DFT results

According to r²SCAN, Zr8Ti2Sb7 [P312] has a degree of current spin polarization (negative when minority-spin dominated) of 0.0 %, a lowest intraband plasma frequency over all polarization directions of 1.93 eV, a maximum plasma frequency over all directions of 2.20 eV, a ρλ product of 30.4 10⁻¹⁶ Ω m², a resistivity–mean free path product along the most favorable axis of 28.1 10⁻¹⁶ Ω m² and a ρ × λ (worst-case axis) of 31.7 10⁻¹⁶ Ω m².

According to r2SCAN with independent particles and HSE06's gap, at 589 nm, K3Hg6Sn4F23 [C2/m] has a double refraction at 589 nm (if that is longer than the direct-gap wavelength) of 0.558 and a refractive index at 589 nm (for photon energies below the direct gap) of 1.85.

According to r2SCAN+rVV10, Cs3Bi2Cl9 (cesium nonachlorodibismuthate) [P-3m1] has a ΔHf of -1.79 eV atom⁻¹.

According to r²SCAN, CsNaPdP2 [Cmcm] has an ε_inf of 8.65.

At the r²SCAN level, Bi2AlReO8 [Pm] shows a static dielectric constant ε0 of 9.2.

At the DD-RSH-CAM with spin-orbit coupling level, As2O3 [Pc] shows an offset of the lowest direct gap above the band gap calculated with DD-RSH-CAM of 0.23 eV.

According to HSE, BiGaO3 [R3c] has an ε_inf of 5.11, a frequency of the lowest Γ-point optical mode of 76 cm⁻¹ and a maximum phonon frequency ω_max at Γ (with NAC) of 703 cm⁻¹.

According to r2SCAN+rVV10, Li3Be2I7 [Cmce] has a theoretical density of 4.24 g/cm³, an energy relative to competing phases of 21 meV atom⁻¹ and an energy of cohesion of 2.89 eV atom⁻¹.

At the r2SCAN+rVV10 level, Li5TiP3 [Imm2] shows an atomic volume of 16.6 Å³/atom.

At the HSE level, LuAuO2 [P63/mmc] shows a theoretical lowest direct bandgap of 3.55 eV.

At the r²SCAN level, In2Sn17 [P1] shows a theoretical bandgap of 0.68 eV.

At the G₀W₀@r2SCAN (with r2SCAN's spin-orbit coupling added) level, LiSbS2 [R-3] shows a theoretical G0W0+SOC direct band gap of 2.69 eV and a theoretical G0W0+SOC direct–fundamental gap difference of 0.39 eV.

According to DD-r2SCANH, delta-aluminum oxyhydroxide [Pmn2_1] has a theoretical bandgap of 9.74 eV.

According to r2SCAN+rVV10, CsPbF3 (cesium lead fluoride) [Amm2] has a frequency of the lowest Γ-point optical mode of -30 cm⁻¹ and a maximum phonon frequency ω_max at Γ (with NAC) of 369 cm⁻¹.

At the HSE level, LiAg2H3S3 [Cm] shows a theoretical bandgap of 2.66 eV.

At the r2SCAN+rVV10 level, PbLa2Se4 [I-42d] shows a theoretical density of 7.04 g/cm³, an energy relative to competing phases of 9 meV atom⁻¹ and an energy of cohesion of 5.06 eV atom⁻¹.